Relaxed structures from a DFT study of As on N's site at the perfect basal screw dislocation in GaN (P63mc)

They can include metastable forms and reference structures, such as a clean host or a free molecule. Learned potentials proposed many of the starting structures, and made any amorphous part.

The defect in the perfect supercell (AsGa288N287, charge +2, net moment 2 μB), relaxed in r2SCAN:
576
Lattice="16.5425 -15.5511 0 16.5425 15.5511 0 0 0 12.7345" pbc="T T T"
Ga 12.856 -10.353 0
Ga 18.382 -10.358 -0.001
N 12.865 -8.407 0.001
N 18.38 -8.411 0.001
N 23.893 -8.414 0
Ga 9.192 -7.778 0
Ga 14.703 -7.768 0.002
N 9.194 -5.826 -0.001
N 14.705 -5.82 0.001
N 20.218 -5.819 0
N 25.73 -5.826 0.001
Ga 12.868 -5.183 -0.001
Ga 18.38 -5.179 0
Ga 23.892 -5.184 0
N 7.355 -3.236 -0.001
N 12.868 -3.232 -0.001
N 18.38 -3.23 0
N 23.891 -3.232 0.001
N 29.398 -3.24 0.001
Ga 9.196 -2.597 -0.001
Ga 14.706 -2.593 0
Ga 20.217 -2.592 0.001
Ga 25.726 -2.597 0.001
N 14.706 -0.641 0
N 20.218 -0.641 0.001
N 25.725 -0.643 0
Ga 12.87 -0.004 -0.001
Ga 18.38 -0.004 0
Ga 23.885 -0.004 0
N 18.38 1.948 0
N 23.893 1.948 0.001
N 29.397 1.954 0
Ga 14.704 2.584 0
Ga 20.218 2.584 0
Ga 25.727 2.591 0.001
N 14.702 4.537 -0.001
N 25.734 4.542 0.001
Ga 12.862 5.171 -0.001
Ga 23.895 5.178 0
N 12.857 7.123 -0.001
N 23.898 7.131 -0.001
Ga 9.189 7.772 0
Ga 14.692 12.932 0.008
N 15.569 -13.524 1.598
Ga 17.459 -12.967 1.588
N 11.947 -11.003 1.593
N 17.461 -11.016 1.591
Ga 15.621 -10.359 1.593
Ga 21.151 -10.341 1.59
N 10.11 -8.415 1.592
N 15.624 -8.411 1.592
N 21.14 -8.399 1.592
Ga 11.945 -7.769 1.592
Ga 17.461 -7.767 1.592
Ga 22.979 -7.768 1.592
N 6.438 -5.828 1.59
N 11.949 -5.82 1.591
N 17.462 -5.819 1.592
N 22.975 -5.819 1.592
Ga 10.112 -5.186 1.591
Ga 15.624 -5.18 1.591
Ga 21.136 -5.182 1.592
Ga 26.646 -5.191 1.593
N 4.592 -3.235 1.589
N 10.112 -3.233 1.59
N 15.624 -3.23 1.591
N 21.136 -3.231 1.592
N 26.644 -3.236 1.594
Ga 6.439 -2.599 1.589
Ga 11.951 -2.595 1.591
Ga 17.462 -2.592 1.592
Ga 22.972 -2.594 1.593
Ga 28.478 -2.602 1.595
As 0.91 -0.695 1.586
N 6.441 -0.641 1.589
N 11.951 -0.642 1.591
N 17.462 -0.64 1.592
N 22.972 -0.642 1.593
N 28.471 -0.642 1.597
Ga 4.616 0.009 1.582
Ga 10.118 -0.004 1.59
Ga 15.625 -0.004 1.591
Ga 21.134 -0.003 1.592
Ga 26.626 -0.001 1.594
Ga 31.847 0.128 1.622
N 10.11 1.948 1.59
N 15.623 1.948 1.591
N 21.137 1.949 1.592
N 4.597 1.96 1.589
N 26.646 1.951 1.594
Ga 6.448 2.596 1.589
Ga 11.949 2.585 1.591
Ga 17.461 2.584 1.592
Ga 22.975 2.585 1.593
Ga 28.478 2.6 1.595
N 6.436 4.546 1.59
N 11.944 4.536 1.591
N 17.461 4.538 1.591
N 22.98 4.537 1.592
Ga 10.109 5.179 1.591
Ga 15.621 5.169 1.591
Ga 21.142 5.166 1.592
Ga 26.648 5.185 1.592
N 10.105 7.132 1.592
N 15.618 7.126 1.592
N 21.147 7.117 1.591
Ga 17.461 7.746 1.591
Ga 11.943 7.764 1.592
Ga 22.981 7.766 1.591
N 11.943 9.719 1.593
N 17.46 9.714 1.59
Ga 15.577 10.271 1.593
Ga 21.144 10.349 1.589
N 15.562 12.214 1.595
Ga 17.456 12.571 1.584
N 18.407 -13.52 3.227
Ga 14.674 -12.911 3.216
N 14.698 -10.978 3.194
N 20.229 -10.978 3.182
Ga 12.854 -10.352 3.187
Ga 18.381 -10.358 3.182
N 12.864 -8.406 3.184
N 18.38 -8.41 3.183
N 23.893 -8.414 3.184
Ga 9.192 -7.778 3.184
Ga 14.703 -7.768 3.184
Ga 20.219 -7.767 3.185
N 9.194 -5.825 3.183
N 14.705 -5.819 3.183
N 20.218 -5.819 3.184
N 25.73 -5.826 3.185
Ga 7.357 -5.192 3.182
Ga 12.867 -5.183 3.183
Ga 18.38 -5.179 3.183
Ga 23.892 -5.184 3.184
N 7.355 -3.236 3.18
N 12.868 -3.232 3.183
N 18.38 -3.229 3.184
N 23.891 -3.232 3.185
N 29.395 -3.242 3.189
Ga 3.68 -2.619 3.187
Ga 9.196 -2.597 3.181
Ga 14.706 -2.593 3.183
Ga 20.217 -2.592 3.184
Ga 25.726 -2.597 3.187
N 3.729 -0.646 3.21
N 9.197 -0.643 3.181
N 14.706 -0.641 3.183
N 20.218 -0.641 3.184
N 25.724 -0.643 3.189
N 31.159 -0.647 3.232
Ga 7.368 -0.002 3.178
Ga 12.87 -0.004 3.182
Ga 18.38 -0.004 3.183
Ga 23.884 -0.004 3.186
Ga 29.326 0.005 3.22
N 12.866 1.948 3.183
N 18.38 1.949 3.183
N 23.893 1.948 3.186
N 7.355 1.95 3.182
N 29.394 1.956 3.192
Ga 3.719 2.642 3.184
Ga 9.197 2.59 3.182
Ga 14.705 2.584 3.183
Ga 20.218 2.584 3.185
Ga 25.726 2.592 3.187
N 9.19 4.541 3.183
N 14.702 4.537 3.184
N 20.22 4.537 3.185
N 25.734 4.542 3.185
Ga 7.356 5.187 3.183
Ga 12.862 5.171 3.183
Ga 18.381 5.169 3.184
Ga 23.895 5.179 3.184
N 12.857 7.123 3.185
N 18.383 7.127 3.186
N 23.898 7.132 3.184
Ga 14.695 7.742 3.194
Ga 20.232 7.743 3.184
Ga 9.189 7.772 3.184
N 14.687 9.693 3.203
N 20.241 9.696 3.184
Ga 18.401 10.273 3.215
Ga 12.853 10.352 3.188
N 18.408 12.223 3.227
Ga 14.688 12.935 3.184
Ga 2.001 0.145 3.457
N 15.622 -13.591 4.777
Ga 17.444 -12.909 4.808
N 11.945 -11.004 4.779
N 17.456 -10.978 4.783
Ga 15.616 -10.341 4.785
Ga 21.146 -10.35 4.781
N 10.111 -8.416 4.776
N 15.622 -8.399 4.778
N 21.138 -8.405 4.777
Ga 11.947 -7.772 4.778
Ga 17.462 -7.766 4.776
Ga 22.978 -7.771 4.776
N 6.44 -5.829 4.776
N 11.949 -5.822 4.776
N 17.462 -5.818 4.775
N 22.974 -5.821 4.776
Ga 10.112 -5.187 4.774
Ga 15.624 -5.181 4.775
Ga 21.137 -5.181 4.776
Ga 26.644 -5.191 4.778
N 4.603 -3.239 4.777
N 10.112 -3.234 4.773
N 15.624 -3.231 4.775
N 21.136 -3.23 4.776
N 26.643 -3.237 4.779
Ga 6.446 -2.606 4.775
Ga 11.951 -2.595 4.774
Ga 17.461 -2.592 4.776
Ga 22.972 -2.594 4.778
Ga 28.476 -2.604 4.785
N 0.918 -0.646 4.828
N 6.464 -0.649 4.779
N 11.952 -0.642 4.774
N 17.462 -0.641 4.775
N 22.972 -0.642 4.779
N 28.454 -0.649 4.804
Ga 4.657 0.007 4.812
Ga 10.118 -0.003 4.772
Ga 15.625 -0.003 4.774
Ga 21.134 -0.004 4.776
Ga 26.622 -0.001 4.789
Ga 32.149 0.008 4.785
N 10.111 1.949 4.774
N 15.623 1.949 4.775
N 21.137 1.948 4.776
N 4.605 1.955 4.778
N 26.643 1.95 4.78
Ga 6.451 2.599 4.777
Ga 11.95 2.586 4.775
Ga 17.462 2.584 4.776
Ga 22.974 2.587 4.778
Ga 28.474 2.599 4.788
N 6.435 4.547 4.775
N 11.945 4.538 4.777
N 17.462 4.537 4.776
N 22.979 4.539 4.776
Ga 10.11 5.18 4.775
Ga 15.621 5.165 4.778
Ga 21.14 5.171 4.778
Ga 26.647 5.185 4.778
N 10.105 7.132 4.776
N 15.62 7.117 4.781
N 21.144 7.124 4.78
Ga 17.456 7.742 4.785
Ga 11.943 7.767 4.778
Ga 22.981 7.767 4.777
N 11.94 9.721 4.78
N 17.452 9.695 4.792
Ga 15.619 10.348 4.777
Ga 21.148 10.351 4.778
N 15.625 12.316 4.771
Ga 17.466 12.931 4.776
N 18.383 -13.595 6.372
Ga 14.695 -12.954 6.377
N 14.703 -11.005 6.37
N 20.219 -11.001 6.365
Ga 12.863 -10.363 6.371
Ga 18.385 -10.347 6.373
N 12.868 -8.413 6.368
N 18.382 -8.404 6.369
N 23.893 -8.415 6.367
Ga 9.193 -7.779 6.369
Ga 14.702 -7.766 6.371
Ga 20.22 -7.765 6.369
N 9.195 -5.826 6.367
N 14.705 -5.818 6.368
N 20.218 -5.818 6.368
N 25.729 -5.826 6.37
Ga 7.359 -5.192 6.367
Ga 12.868 -5.182 6.367
Ga 18.38 -5.179 6.367
Ga 23.891 -5.185 6.369
N 7.359 -3.237 6.366
N 12.868 -3.232 6.366
N 18.38 -3.229 6.367
N 23.89 -3.233 6.37
N 29.408 -3.236 6.37
Ga 3.683 -2.605 6.367
Ga 9.2 -2.598 6.366
Ga 14.706 -2.593 6.366
Ga 20.217 -2.592 6.368
Ga 25.726 -2.598 6.373
N 3.683 -0.641 6.368
N 9.204 -0.645 6.367
N 14.707 -0.641 6.366
N 20.217 -0.641 6.368
N 25.72 -0.645 6.378
N 31.242 -0.642 6.373
Ga 1.851 0.007 6.418
Ga 7.378 -0.001 6.372
Ga 12.872 -0.004 6.364
Ga 18.379 -0.004 6.367
Ga 23.883 -0.003 6.372
Ga 29.398 -0.003 6.377
N 7.359 1.95 6.367
N 12.867 1.948 6.366
N 18.38 1.948 6.367
N 23.892 1.949 6.37
N 29.406 1.95 6.37
Ga 3.683 2.604 6.369
Ga 9.199 2.592 6.366
Ga 14.705 2.584 6.368
Ga 20.218 2.584 6.369
Ga 25.726 2.591 6.373
N 9.191 4.542 6.367
N 14.702 4.536 6.369
N 20.22 4.536 6.369
N 25.733 4.542 6.37
Ga 7.356 5.186 6.367
Ga 12.866 5.177 6.367
Ga 18.382 5.169 6.369
Ga 23.894 5.179 6.368
N 12.864 7.131 6.368
N 18.384 7.122 6.371
N 23.898 7.132 6.368
Ga 9.189 7.773 6.369
Ga 14.701 7.765 6.37
Ga 20.221 7.762 6.368
N 14.701 9.722 6.369
N 20.221 9.719 6.366
Ga 18.383 10.349 6.371
Ga 12.862 10.358 6.369
N 18.385 12.31 6.369
Ga 14.701 12.951 6.369
N 15.625 -13.6 7.962
Ga 17.457 -12.945 7.961
N 11.947 -11.009 7.961
N 17.462 -11 7.959
Ga 15.621 -10.358 7.96
Ga 21.142 -10.36 7.958
N 10.112 -8.417 7.959
N 15.624 -8.41 7.96
N 21.137 -8.412 7.959
Ga 11.948 -7.775 7.96
Ga 17.46 -7.764 7.96
Ga 22.976 -7.773 7.959
N 6.437 -5.829 7.957
N 11.951 -5.824 7.959
N 17.461 -5.817 7.959
N 22.973 -5.823 7.96
Ga 10.114 -5.188 7.958
Ga 15.623 -5.178 7.959
Ga 21.136 -5.18 7.959
Ga 26.648 -5.189 7.96
N 4.602 -3.237 7.956
N 10.115 -3.236 7.957
N 15.624 -3.229 7.959
N 21.135 -3.23 7.96
N 26.651 -3.235 7.961
Ga 6.444 -2.601 7.957
Ga 11.953 -2.595 7.958
Ga 17.462 -2.592 7.96
Ga 22.971 -2.594 7.961
Ga 28.487 -2.599 7.963
N 0.909 -0.653 7.961
N 6.446 -0.644 7.955
N 11.956 -0.643 7.957
N 17.462 -0.641 7.959
N 22.969 -0.643 7.962
N 28.486 -0.644 7.965
Ga 4.618 0.001 7.955
Ga 10.126 -0.002 7.955
Ga 15.625 -0.005 7.958
Ga 21.132 -0.004 7.96
Ga 26.645 -0.004 7.963
Ga 32.155 -0.001 7.965
N 10.114 1.949 7.957
N 15.623 1.947 7.958
N 21.137 1.948 7.96
N 26.65 1.949 7.962
N 4.6 1.952 7.955
Ga 6.442 2.595 7.957
Ga 11.953 2.589 7.958
Ga 17.46 2.583 7.959
Ga 22.972 2.588 7.961
Ga 28.484 2.592 7.963
N 6.434 4.545 7.957
N 11.947 4.54 7.958
N 17.46 4.535 7.958
N 22.977 4.54 7.96
Ga 10.111 5.182 7.958
Ga 15.623 5.174 7.958
Ga 21.139 5.175 7.959
Ga 26.651 5.183 7.96
N 10.108 7.133 7.959
N 15.623 7.129 7.959
N 21.141 7.13 7.958
Ga 11.945 7.769 7.96
Ga 17.461 7.761 7.959
Ga 22.979 7.768 7.959
N 11.944 9.724 7.96
N 17.46 9.719 7.958
Ga 15.62 10.355 7.96
Ga 21.143 10.355 7.957
N 15.622 12.315 7.962
Ga 17.46 12.938 7.96
N 18.386 -13.596 9.545
Ga 14.698 -12.955 9.55
N 20.219 -11.001 9.55
Ga 18.385 -10.348 9.545
N 18.382 -8.404 9.549
N 23.893 -8.414 9.55
Ga 14.703 -7.766 9.55
Ga 20.22 -7.766 9.549
N 9.196 -5.827 9.549
Ga 7.36 -5.193 9.547
N 7.361 -3.238 9.545
Ga 3.685 -2.605 9.546
Ga 9.201 -2.598 9.548
N 3.688 -0.642 9.541
N 9.208 -0.645 9.544
N 25.724 -0.644 9.549
Ga 1.855 0.005 9.506
Ga 7.383 -0.001 9.537
N 12.867 1.948 9.55
N 7.36 1.95 9.544
Ga 3.685 2.603 9.546
Ga 9.2 2.592 9.548
Ga 14.705 2.584 9.55
N 9.191 4.542 9.549
N 14.702 4.536 9.548
N 20.22 4.536 9.549
Ga 7.357 5.187 9.547
Ga 12.866 5.177 9.55
Ga 18.382 5.168 9.548
N 18.385 7.122 9.545
N 23.899 7.131 9.549
Ga 14.702 7.764 9.55
Ga 20.221 7.761 9.549
N 20.221 9.718 9.549
Ga 18.384 10.349 9.545
N 18.387 12.309 9.546
N 14.704 -11.005 9.551
Ga 12.864 -10.363 9.551
N 12.868 -8.414 9.551
Ga 9.193 -7.779 9.55
N 14.705 -5.818 9.55
N 20.218 -5.818 9.55
N 25.729 -5.826 9.55
Ga 12.868 -5.182 9.55
Ga 18.38 -5.179 9.551
Ga 23.892 -5.185 9.55
N 12.868 -3.232 9.55
N 18.38 -3.229 9.551
N 23.891 -3.233 9.551
N 29.41 -3.236 9.554
Ga 14.706 -2.593 9.551
Ga 20.217 -2.592 9.552
Ga 25.727 -2.598 9.551
N 14.707 -0.641 9.551
N 20.216 -0.641 9.552
N 31.246 -0.642 9.561
Ga 12.871 -0.004 9.55
Ga 18.379 -0.004 9.551
Ga 23.885 -0.003 9.55
Ga 29.402 -0.003 9.552
N 18.38 1.948 9.551
N 23.893 1.949 9.551
N 29.408 1.95 9.555
Ga 20.218 2.584 9.551
Ga 25.727 2.59 9.551
N 25.734 4.542 9.551
Ga 23.895 5.179 9.55
N 12.864 7.131 9.55
Ga 9.189 7.773 9.55
N 14.702 9.722 9.55
Ga 12.863 10.358 9.551
Ga 14.703 12.951 9.556
N 15.626 -13.592 11.149
Ga 17.451 -12.914 11.114
N 11.946 -11.005 11.143
N 17.457 -10.98 11.135
Ga 15.618 -10.343 11.136
Ga 21.147 -10.35 11.134
N 10.111 -8.416 11.143
N 15.623 -8.4 11.141
N 21.138 -8.405 11.14
Ga 11.947 -7.772 11.142
Ga 17.463 -7.767 11.143
Ga 22.978 -7.771 11.142
N 6.442 -5.83 11.139
N 11.95 -5.822 11.142
N 17.462 -5.819 11.143
N 22.975 -5.821 11.143
Ga 10.113 -5.187 11.141
Ga 15.624 -5.181 11.143
Ga 21.137 -5.181 11.143
Ga 26.645 -5.19 11.142
N 4.607 -3.242 11.134
N 10.112 -3.234 11.142
N 15.624 -3.231 11.143
N 21.136 -3.231 11.143
N 26.645 -3.236 11.143
Ga 6.449 -2.604 11.137
Ga 11.951 -2.595 11.142
Ga 17.461 -2.592 11.143
Ga 22.972 -2.594 11.143
Ga 28.479 -2.605 11.141
N 0.928 -0.647 11.094
N 6.476 -0.649 11.126
N 11.952 -0.643 11.142
N 17.462 -0.641 11.143
N 22.972 -0.642 11.143
N 28.467 -0.648 11.13
Ga 4.668 0.005 11.096
Ga 10.119 -0.004 11.141
Ga 15.625 -0.004 11.142
Ga 21.134 -0.004 11.143
Ga 26.628 -0.002 11.138
Ga 32.163 0.009 11.147
N 10.111 1.948 11.14
N 15.623 1.949 11.142
N 21.137 1.948 11.143
N 26.646 1.949 11.143
N 4.61 1.956 11.133
Ga 6.452 2.599 11.136
Ga 11.95 2.586 11.141
Ga 17.462 2.583 11.143
Ga 22.974 2.586 11.143
Ga 28.477 2.597 11.138
N 6.437 4.548 11.14
N 11.945 4.538 11.14
N 17.462 4.536 11.141
N 22.979 4.538 11.143
Ga 10.11 5.18 11.141
Ga 15.621 5.165 11.139
Ga 21.14 5.17 11.139
Ga 26.648 5.184 11.142
N 10.106 7.133 11.142
N 15.619 7.116 11.137
N 21.145 7.123 11.136
Ga 17.456 7.741 11.132
Ga 11.943 7.767 11.141
Ga 22.981 7.766 11.141
N 11.941 9.722 11.14
N 17.452 9.693 11.122
Ga 15.621 10.348 11.142
Ga 21.149 10.351 11.136
Ga 17.471 12.931 11.142
N 15.628 12.315 11.152
Ga 2.019 0.127 12.486
N 18.413 -13.523 12.692
Ga 14.678 -12.915 12.711
N 14.699 -10.981 12.727
N 20.231 -10.977 12.733
Ga 20.219 -7.768 12.733
Ga 7.358 -5.191 12.732
Ga 3.684 -2.615 12.722
N 3.76 -0.646 12.684
N 9.199 -0.644 12.733
N 31.19 -0.646 12.717
Ga 7.369 -0.003 12.731
Ga 29.339 0.004 12.717
N 12.866 1.948 12.733
N 7.356 1.95 12.731
Ga 3.718 2.641 12.725
Ga 9.197 2.59 12.732
N 9.19 4.541 12.733
N 20.221 4.537 12.733
Ga 7.357 5.187 12.732
Ga 18.382 5.169 12.733
N 18.384 7.126 12.731
Ga 14.695 7.742 12.725
Ga 20.233 7.742 12.733
N 14.688 9.693 12.716
N 20.244 9.693 12.73
Ga 18.404 10.271 12.697
Ga 12.854 10.352 12.732
N 18.415 12.214 12.685
